According to DFT-HSE06, NbO8ScZr2 (I-4, #82) has a mean atomic volume of 11.0 Å³/atom. According to DFT-r2SCAN, Ga2Ru (Fddd, #70) has a Hill shear modulus of 100.7 GPa, a Hill-averaged Young's modulus of 254.7 GPa, a Poisson's ratio (Hill) of 0.265, a speed of sound (longitudinal, polycrystalline) of 5.756 km/s and a polycrystalline shear wave velocity of 3.255 km/s. According to DFT-PBEsol, MgTe (P42/mnm, #136) (at 2 GPa) has a lowest Γ-point phonon frequency excluding acoustic modes (imaginary reported as negative) of -29.77 cm-1. At the DFT-PBEsol level, F6GeInLi (P312, #149) shows a lowest Γ-point phonon frequency excluding acoustic modes (imaginary reported as negative) of 54.59 cm-1, a mean electronic dielectric constant ε_∞ of 2.550, a n_avg (long-wavelength limit, mean over directions) of 1.597 and a refractive index difference n_e − n_o of 0.043. At the r²SCAN+D4 level, Li3PS4 (I-42m) shows a calculated bandgap of 3.28 eV. According to PET-OMat-S (machine-learned potential), HfP6Y4Zr (Cmmm, #65) has a mean atomic volume of 21.0 Å³/atom. According to DFT-HSE06, Co4ZrTaSi4 (Cmmm) (+0.8% biaxial strain in the (001) plane) has a mean atomic volume of 12.8 Å³/atom. According to DFT-PBEsol, Ge3O8Si (P-4, #81) has a mean atomic volume of 15.7 Å³/atom. At the LAK level, CGaTa2 (R3m, #160) shows a calculated bandgap of 0.00 eV. At the DFT-HSE06 level, AgIn2LiS3Se (P1, #1) shows a D_calc of 4.376 g/cc, a ⟨d_NN⟩ of 2.489 angstrom, an a-axis lattice constant of 5.852 angstrom, a unit-cell edge length b of 5.920 angstrom, a cell parameter along the c axis of 7.037 angstrom and a S–neighbour distance averaged over the 4 closest atoms of 2.497 angstrom. At the HISS level, AlAuTe4Zn2 (I-42m, #121) shows an elastic-constant Debye temperature T_D of 218.7 K. According to DFT-r2SCAN, In3AlP4 (I-42m) has a mean atomic volume of 24.3 Å³/atom. According to DFT-HSE06, CsK3S2 (P-4m2, #115) has a calculated E_g^dir of 3.099 eV. According to DFT-HSE06, C4Si3Ti (R3m, #160) (at 4 GPa) has a calculated E_g^dir of 2.366 eV. At the PBEsol+D3(BJ) level, AlH5Na2 (P4/mmm, #123) shows a heat of formation of -0.17 eV/atom. According to SevenNet-l3i5 (machine-learned potential), Cu2KRbTe4Zr (P2, #3) has a Hill shear modulus of 8.64 GPa, a Hill-averaged Young's modulus of 22.77 GPa, a Poisson's ratio (Hill) of 0.319, a speed of sound (longitudinal, polycrystalline) of 2.591 km/s, a polycrystalline shear wave velocity of 1.337 km/s and an elastic-constant Debye temperature T_D of 139.6 K. At the DFT-r2SCAN level, Hf2N2Zr (R-3m, #166) shows a DOS within ~0.2 eV of E_F of 0.287 states/eV per atom, a polarization-averaged intraband plasma energy of 3.491 eV, a bare in-plane plasma frequency ω_p,ab of 3.059 eV, a c-axis Drude plasma frequency of 4.226 eV, an orientationally averaged ρλ figure of merit of 20.87 10⁻¹⁶ Ω m² and a ρλ perpendicular to the c-axis of 24.79 10⁻¹⁶ Ω m². At the DFT-HSE06 level, AsFNa2Sr (P4/mmm, #123) shows a calculated bandgap of 1.24 eV. At the rSCAN level, BaBr6Ge2 (C2/m, #12) (remark: doubtful: it includes the strain energy of another functional's geometry) shows a heat of formation of -1.26 eV/atom. According to DFT-PBEsol, ScInN2 (Pmm2) has a low-frequency dielectric constant of 45.9. According to DFT-HSE06, KAsF6 (R-3) (+3% uniaxial strain along [0001], other dimensions held) has a calculated bandgap of 8.11 eV. At the SevenNet-0 (machine-learned potential) level, InGa2AlAs4 (Pmm2) (+0.8% biaxial strain in the (100) plane) shows a lowest Γ-point phonon frequency excluding acoustic modes (imaginary reported as negative) of 52.31 cm-1. At the DFT-HSE06 level, AsNiSe (Pmn21, #31) shows a heat of formation of -0.32 eV/atom. According to DFT-HSE06, Ru2SnTi (Fm-3m, #225) (constrained to the ZrRu2Sn lattice) has a calculated E_g^dir of 0.709 eV.